Calculated properties

[PET-OMAD-S (machine-learned potential)] Ga2Al3As5 (space group Cm) (remark: without LO-TO splitting): highest zone-center phonon = 356 cm⁻¹
[PET-OMat-S (machine-learned potential)] Ta3C (space group Cmcm, No. 63): formation energy = -0.09 eV per atom
[HSE06+D3] C7H9N (space group Fdd2, No. 43), at 1 GPa: theoretical band gap = 5.29 eV
[LDA] ZnRu3Hf4 (space group P4/mmm, No. 123) (remark: doubtful: it includes the strain energy of another functional's geometry): formation energy = -0.63 eV per atom
[r²SCAN+SOC] HfFeBC (space group P4/nmm), +3% biaxial strain in the (001) plane (remark: not the ground state): theoretical band gap = 0.00 eV
[v2-sregTM] ordered Mo0.25W0.75S0.25Se1.75 (space group P3m1, No. 156): theoretical band gap = 0.82 eV
[r²SCAN+rVV10] ordered GeSe0.25S0.75 (space group Pm, No. 6), Pm order with 33% unlike pairs: volume = 24.3 Å³ per atom
[PBEsol] Fe4ZnGaN2 (space group P-6m2) (remark: doubtful: it relaxed to a cell whose proportions differ from the given one's by over 8%): formation energy = -0.16 eV per atom
[r2SCAN] In2NiCu3Au2 (space group Amm2, No. 38): formation energy = -0.04 eV per atom
[PBEsol] TaTlF6 (space group R-3, No. 148): lowest optical phonon at the zone centre (negative if imaginary) = 34.41 cm⁻¹, mean electronic relative permittivity = 2.128, long-wavelength refractive index (mean over directions) = 1.459, birefringence (extraordinary less ordinary index) = 0.019
[r2SCAN] Cd2SSe (space group P3m1): volume = 27.2 Å³ per atom
[PBEsol] layered perovskite strontium pyroniobate (space group Cmc2_1, No. 36): electron effective mass = 0.89 electron masses
[r²SCAN+rVV10] Mo3Cr2Nb3 (space group Immm, No. 71), on the lattice of Nb3W2Mo3: theoretical band gap = 0.00 eV
[SevenNet-l3i5 (machine-learned potential)] Ni3Fe2Co3 (space group Pm): formation energy = -0.01 eV per atom
[HSE06] C13H11Br2N2Sb (space group Cm), +1.6% biaxial strain in the (001) plane, other dimensions held: electron effective mass = 3.32 electron masses
[HSE06] ordered Hg0.375Zn0.625S0.75Te0.25 (space group P3m1, No. 156): theoretical band gap = 0.61 eV
[PBEsol] Al2Ga5P3Sb4 (space group R3m, No. 160): volume = 24.9 Å³ per atom
[SG4] Cr9W4 (space group R-3m, No. 166), -2.4% biaxial strain in the (0001) plane: density of states within about 0.4 eV of the Fermi level = 1.091 states/eV per atom
[HSE06] Gd3Se2F4 (space group I4/mmm), on the lattice of Gd3S2F4: density of states within about 0.2 eV of the Fermi level = 0.184 states/eV per atom, spin polarisation near the Fermi level = 66.86 %, largest spin moment on one atom = 7.047 μB
[PBEsol] NbRb2I6 (space group Fm-3m, No. 225) (remark: without LO-TO splitting): highest zone-center phonon = 186 cm⁻¹
[r2SCAN] BeHg5S4Te2 (space group P3m1) (remark: doubtful): volume = 27.0 Å³ per atom
[HSE06] CdBa2S3 (space group Pnma, No. 62): theoretical smallest direct gap = 3.055 eV, hole mass (harmonic mean over directions) = 0.748 m_e
[HSE06+D3(BJ)] Sn3Nb2S10 (space group C2/m, No. 12), +4.5% shear strain between [010] and [100]: electron effective mass = 1.27 electron masses
[r²SCAN+rVV10] IrCrTe (space group Cmcm, No. 63) (remark: doubtful: it includes the strain energy of another functional's geometry): formation energy = -0.17 eV per atom